r²SCAN gives Ag2RhF5 (Cmcm) an E(VB) − E(VB−1) of 0.00 eV.

r²SCAN with spin–orbit coupling predicts that cubic spinel cadmium chromite has a Cr orbital magnetic moment (spin quantization axis along a) of -0.026 Bohr magnetons.

r²SCAN predicts that ordered Sr0.5Ca0.5CuH3 (C2/c, #15) has a 3d orbital population per Cu atom (occupied states) of 9.8, a barycentre of the filled part of the Cu 3d band referenced to the valence band edge Ev of -2.08 eV, a 1s orbital population per H atom (occupied states) of 1.5 and a barycentre of the filled part of the H 1s band referenced to the valence band edge Ev of -3.89 eV.

r²SCAN with spin–orbit coupling gives cesium silver cadmium bromide (CsAgCdBr4) (P2_1/m, #11) a magnitude of the valence-band spin splitting of 0.00 meV, a valence-band spin-splitting coefficient α of 0.00 eV Å, a magnitude of the conduction-band spin splitting of 0.00 meV and a coefficient α of the linear-in-k spin splitting in the conduction band of 0.00 eV Å.

r²SCAN+rVV10 gives Sb-121 Moessbauer spectrometry of CsCl-type yttrium antimonide an isomer shift (IS) at the Sb site relative to InSb of 0.45 mm/s and a quadrupolar coupling constant at the Sb nucleus of 0.00 mm/s.

r²SCAN predicts that copper manganese zirconium sulfide (CuMnZrS4) (Imma, #74) has a d(log moment)/d(log volume) of 0.57 and a bulk modulus of 81.5 GPa.

r²SCAN predicts that NdMo6Se8 (R-3) has a Mo–Se nearest-neighbor distance of 2.52 angstrom and a Nd–Se nearest-neighbor distance of 2.89 angstrom.

r²SCAN gives Ca8Mg2Sn (Immm) a density of states at the Fermi level with spin-orbit coupling of 0.66 per eV per atom.

r²SCAN predicts that Sr2CaGa2 intermetallic (R-3m, #166) has a theoretical band gap of 0.00 eV.

r²SCAN gives CaPdIn4 (Cmcm) a plasma frequency of 5.24 eV, a root mean square (RMS) electron velocity on the Fermi surface of 8.93 ×10⁵ m/s, a ρ0λ product of 16.7 ×10⁻¹⁶ Ω m², a min. plasma freq. of 4.45 eV, a maximum Drude plasma frequency of 6.02 eV and a resistivity scaling figure of merit ρλ for the best axis of 13.2 ×10⁻¹⁶ Ω m².

r²SCAN gives Mg4Ag15Al intermetallic (P4/mmm, #123) a V/N of 17.3 Å³ per atom.

HSE gives magnesium palladium telluride (MgPdTe) (F-43m, #216) a theoretical band gap of 0.00 eV.

r²SCAN+rVV10 gives Ag4SbSe4 (C2/m, #12) an average interband dielectric loss factor ε″ over the 800–2500 nm band of 8.7.

r²SCAN+rVV10 predicts that ZnTl2SiTe4 (I-42m, #121) has a me* of 0.49 m0.

r²SCAN predicts that EuIn2Pb intermetallic (P4/mmm, #123) has an E_f of -0.48 eV atom⁻¹.

r²SCAN+rVV10 gives CuN2F2 (C2/m) an average Bader charge of Cu of 1.39 e, an average Bader charge of N of 0.00 e and an average Bader charge of F of -0.70 e.